DFT results

Calculations on orthorhombic Be2Ga5P5Se2 (Imm2) (carriers: holes) with HSE06 with spin-orbit coupling where it matters, averaged at 300 K, over all directions yield a ⟨m_h*⟩ (HSE06) of 0.35 mₑ.
Calculations on rhombohedral AuScO2 (R-3m) with HSE06 with spin-orbit coupling where it matters, averaged at 300 K, over all directions yield a ⟨m_h*⟩ (HSE06) of 0.46 mₑ.
Calculations on monoclinic Tl3In3SiS8 (Cc) (carriers: holes) with HSE06 with spin-orbit coupling where it matters, averaged at 300 K, over all directions yield a ⟨m_h*⟩ (HSE06) of 1.08 mₑ.
Calculations on orthorhombic Cd2BeTe3 (Cmc2_1) (carriers: holes) with HSE06 with spin-orbit coupling where it matters, averaged at 300 K, over all directions yield a ⟨m_h*⟩ (HSE06) of 0.48 mₑ.
Calculations on monoclinic Be3TeSe2 (Cc) with HSE06 with spin-orbit coupling where it matters, averaged at 300 K, over all directions yield a ⟨m_h*⟩ (HSE06) of 0.49 mₑ.
With HSE06 with spin-orbit coupling where it matters, averaged at 300 K, over all directions, we obtain for SrHfN2 (P4/nmm) a ⟨m_h*⟩ (HSE06) of 0.71 mₑ.
With HSE06 with spin-orbit coupling where it matters, averaged at 300 K, over all directions, we obtain for ZnBe3Se4 (Pmm2) a ⟨m_h*⟩ (HSE06) of 0.54 mₑ.
With HSE06 with spin-orbit coupling where it matters, averaged at 300 K, over all directions, we obtain for monoclinic CdBeSeS (Cc) (carriers: holes) a ⟨m_h*⟩ (HSE06) of 0.49 mₑ.
With HSE06 with spin-orbit coupling where it matters, averaged at 300 K, over all directions, we obtain for Ag2Al6AsP3S4 (Pmc21) a ⟨m_h*⟩ (HSE06) of 0.65 mₑ.
Calculations on NaCl-type MgSe (carriers: both) with HSE06 with spin-orbit coupling where it matters, averaged at 300 K, over all directions yield a ⟨m_h*⟩ (HSE06) of 0.90 mₑ.
As measured, CuAlS2 (I-42d) has a hole mass of 1.1 m_e (single crystal, heavy holes, topmost valence band V1, from exciton translation mass 1.0-1.3, exciton reflectivity analysis). With HSE06 with spin-orbit coupling where it matters, averaged at 300 K, over all directions, we obtain for chalcopyrite CuAlS2 a ⟨m_h*⟩ (HSE06) of 1.37 mₑ.
Calculations on triclinic AgGaSi3H2Cl3 (P-1) (carriers: holes) with HSE06 with spin-orbit coupling where it matters, averaged at 300 K, over all directions yield a ⟨m_h*⟩ (HSE06) of 0.54 mₑ.
With HSE06 with spin-orbit coupling where it matters, averaged at 300 K, over all directions, we obtain for orthorhombic Al3Si2As3 (Pmn2_1) (carriers: holes) a ⟨m_h*⟩ (HSE06) of 0.56 mₑ.
With HSE06 with spin-orbit coupling where it matters, averaged at 300 K, over all directions, we obtain for tetragonal Mg2ZnBeTe4 (I-42m) a ⟨m_h*⟩ (HSE06) of 0.66 mₑ.
Calculations on cubic Zn4Te3Se (P-43m) with HSE06 with spin-orbit coupling where it matters, averaged at 300 K, over all directions yield a ⟨m_h*⟩ (HSE06) of 0.49 mₑ.
With HSE06 with spin-orbit coupling where it matters, averaged at 300 K, over all directions, we obtain for chalcopyrite GaAlAs2 (I-42d) a ⟨m_h*⟩ (HSE06) of 0.47 mₑ.
With HSE06 with spin-orbit coupling where it matters, averaged at 300 K, over all directions, we obtain for ternary skutterudite Ge3Ir2S3 (R-3) (carriers: holes) a ⟨m_h*⟩ (HSE06) of 0.24 mₑ.
With HSE06 with spin-orbit coupling where it matters, averaged at 300 K, over all directions, we obtain for MgZnTe2 (P-4m2) a ⟨m_h*⟩ (HSE06) of 0.67 mₑ.
With HSE06 with spin-orbit coupling where it matters, averaged at 300 K, over all directions, we obtain for monoclinic Mg3Be4Te7 (P2_1) (carriers: holes) a ⟨m_h*⟩ (HSE06) of 0.59 mₑ.
Calculations on monoclinic AgBeAlTe3 (P2_1) (carriers: holes) with HSE06 with spin-orbit coupling where it matters, averaged at 300 K, over all directions yield a ⟨m_h*⟩ (HSE06) of 0.55 mₑ.
Calculations on chalcopyrite InAlAs2 with HSE06 with spin-orbit coupling where it matters, averaged at 300 K, over all directions yield a ⟨m_h*⟩ (HSE06) of 0.51 mₑ.
With HSE06 with spin-orbit coupling where it matters, averaged at 300 K, we obtain for orthorhombic CdBeTe2 (Pna2_1) (carriers: holes) a ⟨m_h*⟩ (HSE06) of 0.50 mₑ.
With HSE06 with spin-orbit coupling where it matters, averaged at 300 K, over all directions, we obtain for orthorhombic AgMgAlTe3 (C222_1) (carriers: holes) a ⟨m_h*⟩ (HSE06) of 0.74 mₑ.
Calculations on orthorhombic TlGeCl3 (P2_12_12_1) with HSE06 with spin-orbit coupling where it matters, averaged at 300 K, over all directions yield a ⟨m_h*⟩ (HSE06) of 1.04 mₑ.